Formula & Space group & Case & Functional & Remark & Result \\
\hline
Ba$_5$Cr$_5$O$_{14}$ & P$\bar{3}$m1 & transition: Curie & HSE06 fit to orders & - & mean-field Curie temperature from HSE06 energy mapping 329 K; HSE06 Weiss constant from a fit to ordered spin states -264 K; width of the magnon spectrum from mapping HSE06 energies of magnetic orders onto a spin model 83 meV \\
Au$_8$Cd & I4/mmm & - & r2SCAN & - & cell volume per atom 18 Å^3/atom \\
C$_6$O$_3$N$_6$ & P6$_3$/m & (0001) surface & r²SCAN+D4 & - & surface energy 0.1 J m-2 \\
Fe$_3$Ni$_3$Pt$_2$ & Pmmm & - & r2SCAN & - & ρ$_{calc}$ 12.23 g cm⁻³; formation energy ΔE$_{cp}$ relative to the most competing phases -1 meV per atom; cohesion energy 5.16 eV atom⁻¹; electronic density of states at the Fermi level N(E$_F$) 0.46 per eV per atom \\
magnesium pyrovanadate & C2/c & start: HSE06 & derived from G₀W₀@HSE06 & - & ΔE$_g$ (G₀W₀ − HSE06) 1.31 eV \\
La$_4$Mo$_2$O$_{11}$ & P4$_2$/n & - & r2SCAN & - & ρ$_{calc}$ 6.39 g cm⁻³; formation energy ΔE$_{cp}$ relative to the most competing phases -11 meV per atom; cohesion energy 6.62 eV atom⁻¹ \\
β-BaZn$_2$As$_2$ & - & - & G₀W₀@HSE06 with spin-orbit coupling & - & E$_{inv}$ (G0W0, negative for inverted bands) 0.99 eV; energy margin of the topological classification (G0W0) 0.99 eV \\
BaAu & Pnma & - & r2SCAN & - & ρ$_{calc}$ 8.29 g cm⁻³; formation energy ΔE$_{cp}$ relative to the most competing phases -32 meV per atom; cohesion energy 3.52 eV atom⁻¹; electronic density of states at the Fermi level N(E$_F$) 0.64 per eV per atom \\
Cu$_2$MnI$_4$ & I$\bar{4}$2m & - & r²SCAN+U & - & formation enthalpy -0.6 eV atom⁻¹ \\
Ca$_4$Se$_3$Cl$_2$ & R$\bar{3}$m & - & r²SCAN+rVV10 & - & cell volume per atom 26 Å^3/atom \\
CrWO$_4$ & Cmmm & - & r2SCAN & - & maximum atomic magnetic moment μ$_{max}$ 2.36 Bohr magnetons; saturation magnetic polarisation J$_s$ 0.00 T; energy by which FM order is favored over the best competing order -40 meV per magnetic atom \\
Ba$_2$NdRuO$_6$ & C2/m & - & HSE06 & 4f levels left out & calculated band gap E$_g$ 2.3 eV \\
Ti$_5$Ga$_4$ & P6$_3$/mcm & (10$\bar{1}$1) surface & r2SCAN & - & surface energy 1.8 J m-2 \\
Dy3Ni6Al2 & Im-3m & - & r2SCAN & - & ρ$_{calc}$ 8.56 g cm⁻³; formation energy ΔE$_{cp}$ relative to the most competing phases -20 meV per atom; electronic density of states at the Fermi level N(E$_F$) 0.56 per eV per atom \\
Fe$_7$Ni$_5$ & P4/mmm & - & r2SCAN & - & magnetization M 1.9 μ_B/atom \\
LiF & Fm-3m & - & PBEsol-1/2 & - & E$_g$^dir − E$_g$ (PBEsol-1/2) 0.00 eV \\